Calculated properties

initially bare amorphous InGaZnO4, after replacing 1.7 O per nm² by 2 Cl each, 1.16 nm² cell; r2SCAN+rVV10 (remark: one patch of a glass that a learned potential made); mean Bader charge before modification of surface Ga bonded to 1 Cl of the added atoms: 1.90 e; mean Bader charge of surface Ga bonded to 1 added Cl, after modification: 1.86 e; initial mean bond distance to back-bonded O neighbors, intact bonds, for surface Ga that takes up 1 added Cl: 1.882 Å; mean interatomic distance along intact Ga–O back bonds in the modified surface, for surface Ga binding 1 added Cl: 1.854 Å
monoclinic HfO2(-111) bearing 2.3 terminal and 2.3 bridging OH groups per nm², after uptake of 1.5 HF per nm², cell area 1.31 nm²; r2SCAN+rVV10; mean Bader charge before modification of surface Hf bonded to 1 F of the added atoms: 2.72 e; mean Bader charge of surface Hf bonded to 1 added F, after modification: 2.78 e; initial mean bond distance to back-bonded O neighbors, intact bonds, for surface Hf that takes up 1 added F: 2.113 Å; mean interatomic distance along intact Hf–O back bonds in the modified surface, for surface Hf binding 1 added F: 2.170 Å